Simulation summary

crystal, space group, method, result
La2S2Po, C2/m, DFT (r2SCAN), V/N 31.4 Å3/atom
cadmium indium hafnium oxide (CdIn2HfO6), R3, DFT (r2SCAN), CBM effective mass 0.28 m₀
strontium palladium arsenide (Sr3PdAs4), Immm, MACE-MPA-0 (machine-learned potential), E_form -0.89 eV per atom
ZrSiC2, P63mc, vdW-DF2, CBM effective mass 0.56 m₀